InAs0.9375Sb0.0625/In0.5Al0.5As0.5Sb0.5 on GaSb(001) / HSE06 + spin-orbit coupling / electron barrier from the first layer into the second 0.875 eV / hole barrier from the first layer into the second -0.0496 eV / calculated first layer's gap 0.208 eV / calculated second layer's gap 1.03 eV
In₀.₅Ga₀.₅As₀.₀₆₂₅Sb₀.₉₃₇₅/In₀.₀₆₂₅Al₀.₉₃₇₅As₀.₃₇₅Sb₀.₆₂₅ heterojunction (substrate: In₀.₁₂₅Al₀.₈₇₅Sb(001)) / HSE06 + spin-orbit coupling / electron barrier from the first layer into the second 0.468 eV / hole barrier from the first layer into the second 0.493 eV / calculated first layer's gap 0.239 eV / calculated second layer's gap 1.20 eV
In₀.₃₇₅Ga₀.₆₂₅As₀.₈₇₅Sb₀.₁₂₅/In₀.₀₆₂₅Al₀.₆₂₅Ga₀.₃₁₂₅As₀.₄₃₇₅Sb₀.₅₆₂₅ heterojunction (substrate: InP(001)) / HSE06 + spin-orbit coupling / electron barrier from the first layer into the second 0.961 eV / hole barrier from the first layer into the second -0.0163 eV / calculated first layer's gap 0.502 eV / calculated second layer's gap 1.45 eV
In0.9375Ga0.0625As/InP on In0.75Al0.25As(001) / HSE06 + spin-orbit coupling / electron barrier from the first layer into the second 0.467 eV / hole barrier from the first layer into the second 0.409 eV / calculated first layer's gap 0.333 eV / calculated second layer's gap 1.21 eV
In0.0625Ga0.9375As/AlP on GaAs0.1875P0.8125(110) / HSE06 + spin-orbit coupling / electron barrier from the first layer into the second -0.301 eV / hole barrier from the first layer into the second 1.37 eV / calculated first layer's gap 1.17 eV / calculated second layer's gap 2.24 eV
Ge0.21875Si0.78125/Ge0.5Si0.5 heterojunction (substrate: Ge0.5Si0.5(001)) / HSE06 + spin-orbit coupling / electron barrier from the first layer into the second 0.259 eV / hole barrier from the first layer into the second -0.161 eV / calculated first layer's gap 0.870 eV / calculated second layer's gap 0.968 eV
In0.25Ga0.75As0.75Sb0.25/Al0.375Ga0.625As0.5Sb0.5 on InP(001) / HSE06 + spin-orbit coupling / electron barrier from the first layer into the second 0.590 eV / hole barrier from the first layer into the second 0.0788 eV / calculated first layer's gap 0.534 eV / calculated second layer's gap 1.20 eV
GaAs0.0625Sb0.9375/AlAs on In0.4875Ga0.5125As(110) / HSE06 + spin-orbit coupling / electron barrier from the first layer into the second 0.0809 eV / hole barrier from the first layer into the second 1.36 eV / calculated first layer's gap 0.382 eV / calculated second layer's gap 1.83 eV
Ga₀.₁₂₅In₀.₈₇₅As/Al₀.₃₁₂₅In₀.₆₈₇₅P heterojunction (substrate: In₀.₆₂₅Al₀.₃₇₅As(001)) / HSE06 + spin-orbit coupling / electron barrier from the first layer into the second 0.876 eV / hole barrier from the first layer into the second 0.502 eV / calculated first layer's gap 0.362 eV / calculated second layer's gap 1.74 eV
NaSbO₃/KNbO₃ heterojunction (substrate: SrTiO₃(001)) / a dielectric-dependent hybrid + spin-orbit coupling (remark: this method failed a lab check: barrier for electrons) / electron barrier from the first layer into the second 0.397 eV
KNbO₃/SrSnO₃ heterojunction (substrate: PbSnO₃(001)) / a dielectric-dependent hybrid + spin-orbit coupling (remark: this method failed a lab check: barrier for electrons) / electron barrier from the first layer into the second 0.643 eV
PbTiO3/LaAl0.25Sc0.75O3 on LaAl0.25Sc0.75O3(001) / a dielectric-dependent hybrid + spin-orbit coupling (remark: this method failed a lab check: barrier for electrons) / electron barrier from the first layer into the second 2.80 eV
In₀.₁₈₇₅Ga₀.₈₁₂₅As₀.₆₈₇₅Sb₀.₃₁₂₅/AlSb₀.₆₂₅As₀.₃₇₅ heterojunction (substrate: InP(001)) / HSE06 + spin-orbit coupling / electron barrier from the first layer into the second 0.662 eV / hole barrier from the first layer into the second 0.182 eV / calculated first layer's gap 0.569 eV / calculated second layer's gap 1.41 eV
ZnTe/MgSe heterojunction (substrate: Zn₀.₀₃Cd₀.₉₇S(001)) / HSE06 + spin-orbit coupling / electron barrier from the first layer into the second -0.488 eV / hole barrier from the first layer into the second 2.00 eV / calculated first layer's gap 2.02 eV / calculated second layer's gap 3.53 eV
KNbO₃/Pb₀.₅Ba₀.₅ZrO₃ heterojunction (substrate: Sr₀.₅Pb₀.₅Hf₀.₅Sn₀.₅O₃(001)) / a dielectric-dependent hybrid + spin-orbit coupling (remark: this method failed a lab check: barrier for electrons) / electron barrier from the first layer into the second 1.81 eV
Ga₀.₄₃₇₅In₀.₅₆₂₅As/In₀.₄₃₇₅Al₀.₄₃₇₅Ga₀.₁₂₅As₀.₈₇₅P₀.₁₂₅ heterojunction (substrate: InP(001)) / HSE06 + spin-orbit coupling / electron barrier from the first layer into the second 0.507 eV / hole barrier from the first layer into the second 0.279 eV / calculated first layer's gap 0.601 eV / calculated second layer's gap 1.39 eV
ZnTe/Cd₀.₈₁₂₅Zn₀.₁₈₇₅Se heterojunction (substrate: InP(001)) / HSE06 + spin-orbit coupling / electron barrier from the first layer into the second -1.51 eV / hole barrier from the first layer into the second 0.944 eV / calculated first layer's gap 2.02 eV / calculated second layer's gap 1.46 eV
In₀.₂₅Ga₀.₇₅As₀.₂₅Sb₀.₇₅/In₀.₅Al₀.₅As₀.₅Sb₀.₅ heterojunction (substrate: InAs(001)) / HSE06 + spin-orbit coupling / electron barrier from the first layer into the second 0.296 eV / hole barrier from the first layer into the second 0.400 eV / calculated first layer's gap 0.347 eV / calculated second layer's gap 1.04 eV
InAs/In₀.₉₃₇₅Ga₀.₀₆₂₅As₀.₁₂₅P₀.₈₇₅ heterojunction (substrate: InP(001)) / HSE06 + spin-orbit coupling / electron barrier from the first layer into the second 0.416 eV / hole barrier from the first layer into the second 0.511 eV / calculated first layer's gap 0.319 eV / calculated second layer's gap 1.25 eV
Ga₀.₄₃₇₅In₀.₅₆₂₅As/In₀.₅Al₀.₅As₀.₇₅P₀.₂₅ heterojunction (substrate: InP(001)) / HSE06 + spin-orbit coupling / electron barrier from the first layer into the second 0.646 eV / hole barrier from the first layer into the second 0.341 eV / calculated first layer's gap 0.601 eV / calculated second layer's gap 1.59 eV
Ga₀.₁₂₅In₀.₈₇₅As/Al₀.₆₂₅Ga₀.₃₇₅As₀.₅Sb₀.₅ heterojunction (substrate: In₀.₃₇₅Al₀.₆₂₅As(001)) / HSE06 + spin-orbit coupling / electron barrier from the first layer into the second 1.12 eV / hole barrier from the first layer into the second -0.0205 eV / calculated first layer's gap 0.376 eV / calculated second layer's gap 1.48 eV
GaAs/AlP heterojunction (substrate: AlP(110)) / HSE06 + spin-orbit coupling / electron barrier from the first layer into the second -0.366 eV / hole barrier from the first layer into the second 1.38 eV / calculated first layer's gap 1.24 eV / calculated second layer's gap 2.25 eV
Sr0.5Pb0.5TiO3/NaSbO3 on CaTiO3(001) / a dielectric-dependent hybrid + spin-orbit coupling (remark: this method failed a lab check: barrier for electrons) / electron barrier from the first layer into the second -0.844 eV
InAs/Al₀.₅In₀.₅As heterojunction (substrate: InAs(001)) / HSE06 + spin-orbit coupling / electron barrier from the first layer into the second 0.621 eV / hole barrier from the first layer into the second 0.107 eV / calculated first layer's gap 0.300 eV / calculated second layer's gap 1.03 eV
In0.625Al0.25Ga0.125As/GaAs0.0625Sb0.9375 on InP(001) / HSE06 + spin-orbit coupling / electron barrier from the first layer into the second 0.676 eV / hole barrier from the first layer into the second -0.912 eV / calculated first layer's gap 0.924 eV / calculated second layer's gap 0.688 eV
InAs/In0.5625Al0.4375As on In0.81Al0.19As(001) / HSE06 + spin-orbit coupling / electron barrier from the first layer into the second 0.573 eV / hole barrier from the first layer into the second 0.250 eV / calculated first layer's gap 0.313 eV / calculated second layer's gap 1.14 eV
GaSb₀.₅As₀.₅/AlAs heterojunction (substrate: In₀.₀₄₈Ga₀.₉₅₂As(001)) / HSE06 + spin-orbit coupling / electron barrier from the first layer into the second -0.116 eV / hole barrier from the first layer into the second 1.29 eV / calculated first layer's gap 0.804 eV / calculated second layer's gap 1.98 eV
GaSb/Al₀.₁₈₇₅In₀.₈₁₂₅As heterojunction (substrate: In₀.₅₅₅Ga₀.₄₄₅As(001)) / HSE06 + spin-orbit coupling / electron barrier from the first layer into the second -0.777 eV / hole barrier from the first layer into the second 0.874 eV / calculated first layer's gap 0.653 eV / calculated second layer's gap 0.749 eV
Pb0.5Ba0.5TiO3/NaSb0.5Ta0.5O3 heterojunction (substrate: Pb0.5Ba0.5TiO3(001)) / a dielectric-dependent hybrid + spin-orbit coupling (remark: this method failed a lab check: barrier for electrons) / electron barrier from the first layer into the second 0.908 eV
InAs/Al₀.₁₂₅Ga₀.₈₇₅As₀.₁₈₇₅Sb₀.₈₁₂₅ heterojunction (substrate: InP(001)) / HSE06 + spin-orbit coupling / electron barrier from the first layer into the second 0.971 eV / hole barrier from the first layer into the second -0.486 eV / calculated first layer's gap 0.319 eV / calculated second layer's gap 0.803 eV
Al₀.₅In₀.₅As/Ga₀.₅In₀.₅As heterojunction (substrate: InP(001)) / HSE06 + spin-orbit coupling / electron barrier from the first layer into the second -0.501 eV / hole barrier from the first layer into the second -0.276 eV / calculated first layer's gap 1.43 eV / calculated second layer's gap 0.652 eV
Ga₀.₃₁₂₅Al₀.₆₈₇₅N/AlN heterojunction (substrate: In₀.₀₆₂₅Al₀.₉₃₇₅N(0001)) / HSE06 + spin-orbit coupling / electron barrier from the first layer into the second 0.557 eV / calculated first layer's gap 4.74 eV / calculated second layer's gap 5.45 eV